DFT (r2SCAN) predicts that an O atom (neighbours Ga at 1.82 Å (which has 3 O), Ga at 1.89 Å (4 O), In at 2.22 Å (5 O); 2.98 Å from the defect) at an O vacancy (charge +2; the missing O was bonded to 1 Ga and 2 Zn; nearest metals Ga at 2.5 Å, Zn at 2.8 Å, Zn at 2.9 Å, In at 3.0 Å and Ga at 3.7 Å) in reduced-density amorphous InGaZnO4 (ρ = 4.75 g cm⁻³) (remark: such values missed their lab check; a learned potential made the glass) has a ¹⁷O quadrupolar coupling constant C_Q of 5.28 MHz and an electric field gradient asymmetry parameter of 0.27.